Calculated properties

| formula | symmetry | system | functional | remark | result |
|---|---|---|---|---|---|
| hexagonal Fe3As | P63/mmc, hexagonal | (10-10)-oriented surface, thickness t = 13.0 Å | optB86b-vdW | - | density of states within about 0.2 eV of the Fermi energy 0.879 states/eV per atom; spin polarisation in the vicinity of the Fermi level -10.15 %; largest atomic spin magnetic moment 2.463 Bohr magnetons |
| tetragonal Ir3PtAl4 | P4/mmm, tetragonal | (110)-oriented surface, thickness t = 6.2 Å | DFT-PBEsol | - | surface energy 2.3 J/m2 |
| triclinic Ba3Sr3Ca8 | P-1, triclinic | neutral Ba antisite on the Ca site (Ba_Ca) (next to 4 Ba, 6 Ca and 2 Sr), 28-atom supercell | DFT-PBEsol | - | density of states within about 0.4 eV of the Fermi energy 1.429 states/eV per atom |
| Rb2LiVF6 | Fm-3m | Ni substituting for V, 1 in 4 | DFT-r2SCAN | doubtful: two programs disagree under PBEsol | net spin magnetic moment per cell 7 Bohr magnetons; largest atomic spin magnetic moment 1.756 Bohr magnetons |
| orthorhombic Ir3CoSi2 | Pmc21, orthorhombic | (110)-oriented surface, thickness t = 6.9 Å | DFT-PBEsol | - | total magnetic moment per atom 0.2 μB/atom |
| monoclinic ordered In0.2Ga0.2Al0.6N | Cm, monoclinic | Zn at the Al position (Zn_Al) (site 2 of 3), substitution level 1/9 | DFT-PBEsol | - | ΔE_sub 4.2 eV |
| cubic CoPSe | P213, cubic | - | DFT-r2SCAN | - | cell parameter a 5.583 angstrom |
| TaNi2P2 | - | thin (11-20)-oriented layer, thickness ≈ 15 Å, indices referred to the ordered cell, Ru substituted for the outermost Ni | vdW-DF-C09 | - | vacuum work function 4.6 eV |